Simulation summary

r²SCAN+rVV10 with HSE06 band edges gives a ZnSiO₃(100)/ScCl₃(0001) heterostructure a valence offset (film less substrate) of 1.63 eV and a conduction offset (film less substrate) of 2.03 eV.

r²SCAN+rVV10 with HSE06 band edges predicts that an Ag(111) contact on Ba₅Ta₄O₁₅(0001) (remark: this method failed a lab check: a barrier's change between two metals on one substrate) has an electron barrier of 0.874 eV and a hole barrier of 3.47 eV.